Computed values

Interstitial Cu in HfI4 (space group C2/c) (in the growth that favours it most) was studied in r²SCAN+rVV10 with HSE06 band edges, where its formation energy with Fermi level in mid gap equals 0.53 eV.

Within r²SCAN+U, a random solid solution of GdV$_x$Ti$_{1-x}$O$_3$ (x = 0.75) (space group Pnma, orthorhombic) is found to have a mean sizes of spin moments in atomic spheres (Gd) of 6.83 μB, a mean sizes of spin moments in atomic spheres (V) of 1.69 μB and a mean sizes of spin moments in atomic spheres (Ti) of 0.10 μB.

N on Si's site in SrCaSi (space group Pnma) was studied in HSE06, where its transition level above valence band (+1/0) equals 0.72 eV and its transition level below conduction band (+1/0) equals 0.14 eV.

Hafnium replacing aluminum paired with zirconium replacing aluminum in α-Al$_2$O$_3$ was studied in HSE06, where its binding energy (positive if they attract) (Hf_Al(+1) + Zr_Al(+1) → Hf_Al–Zr_Al(+2)) equals -0.34 eV, its binding energy (positive if they attract) (Hf_Al(+1) + Zr_Al(0) → Hf_Al–Zr_Al(+1)) equals 0.69 eV, its binding energy (positive if they attract) (Hf_Al(0) + Zr_Al(0) → Hf_Al–Zr_Al(0)) equals 1.63 eV, its binding energy (positive if they attract) (Hf_Al(0) + Zr_Al(-1) → Hf_Al–Zr_Al(-1)) equals 2.23 eV and its binding energy (positive if they attract) (Hf_Al(-1) + Zr_Al(-1) → Hf_Al–Zr_Al(-2)) equals 1.86 eV.